DFT-PBEsol run on TlCrIO6 [C2, No. 5], parallel magnetic moments finished: cell parameter a = 5.173 Å, lattice constant b = 8.713 Å, unit-cell edge length c = 6.079 Å, mass per unit volume = 5.811 g/cc, average nearest-neighbor distance ⟨dNN⟩ = 1.975 Å
DFT-PBEsol run on BaYMn4P4 [P4/mmm, No. 123], 6 GPa finished: cell parameter a = 3.737 Å, unit-cell edge length c = 10.85 Å, mass per unit volume = 6.247 g/cc, average nearest-neighbor distance ⟨dNN⟩ = 2.385 Å, shortest Ba–neighbor distance in the first coordination shell = 3.201 Å, longest Ba–neighbour distance in the first coordination sphere = 3.737 Å